At the r2SCAN with HSE06 band edges level, a Bi-for-Cu substitution in cuprite Cu2O (remark: such peaks were too low in GaN) shows an emission peak if radiative (hole capture at charge 0) of 1.01 eV. At the a collision-limit estimate on ωB97M-V//PBE0-D3(BJ) with Lindemann falloff level, the gas-phase reaction [CH3][N]1[SiH]2[N]([CH3])[C]12[CH3] → [CH3][N]1[Si]2[N]([CH3])[C]12[CH3] + H (remark: not checked against measurements) shows a log10 of an upper bound on the rate constant in s⁻¹ (300 °C, in 100 Pa of N2) of -11.4. At the B2GP-PLYP-D3(BJ)//ωB97X-D3(BJ) level, the reaction CH2I2(g) + e⁻ → CH2I⁻(g) + I(g) (remark: not checked against measurements) shows a thermochemical threshold energy at 0 K of 1.11 eV. According to PBEsol, a perovskite BaTiO3 supercell of 8 formula units with 1 Ti replaced by Al and another 1 by Ta (most stable configuration found, fully relaxed, monoclinic Cm, pseudocubic a ≤ b ≤ c) (remark: the same calculation in r2SCAN+rVV10 missed its lab check; the cell is polar, so this may be a frozen ferroelectric's response) has a soft-mode frequency along a of 140 cm-1, a soft-mode frequency along b of 140 cm-1, a soft-mode frequency along c of 212 cm-1, a soft-mode share of the ionic permittivity along a of 0.25, a soft-mode share of the ionic permittivity along b of 0.25 and a soft-mode share of the ionic permittivity along c of 0.15. According to r2SCAN, a Mg-for-Si substitution in NiSi (space group Pnma) (chemical potentials bounded by the elemental phases or spontaneous vacancy formation, competing compounds not considered) (remark: not checked against measurements) has a solution energy (Ni-rich, Mg from bulk Mg) of -0.40 eV and a solution energy (Si-rich, Mg from bulk Mg) of 0.55 eV. At the G0W0@r2SCAN + r2SCAN relaxation energies level, Cu on Ga's site in wurtzite GaN (space group P63mc) (remark: less sure for a partly filled d or f shell; the host's gap may be too narrow; a doubtful quasiparticle; not converged with the cell's size; not checked against measurements) shows a transition level above valence band (-1/-2) of 3.23 eV. At the PBEsol level, tetragonal (P42/nmc) Hf0.5Zr0.5O2:Sr with Sr at a cation-site fraction of 3.12% and compensating V_O at an O-site fraction of 1.56% (fully relaxed Zr16Hf15SrO63 supercell, one special quasi-random structure) (remark: not checked against measurements; the tetragonal cell is distorted, and is tetragonal only on average) shows a shortest edge of the pseudocubic cell of 5.090 Å, a middle edge of the pseudocubic cell of 5.093 Å and a longest edge of the pseudocubic cell of 5.180 Å. At the r2SCAN+rVV10 level, an inhibitor layer of diethyl sulfide (bound by Et2S → C2H5S* + C2H5*) on bare Ru(0001) (1.57 nm² cell) (remark: this method missed its lab check on layers' densities and losses; this form may be reached only by further steps) shows a reaction energy per added molecule (from 0 to 0.6 per nm²) of -3.37 eV, a reaction energy per added molecule (from 0.6 to 1.3 per nm²) of -3.11 eV, a reaction energy per added molecule (from 1.3 to 1.9 per nm²) of -3.01 eV, a reaction energy per added molecule (from 1.9 to 2.5 per nm²) of -2.55 eV and a reaction energy per added molecule (from 2.5 to 3.2 per nm²) of -1.27 eV.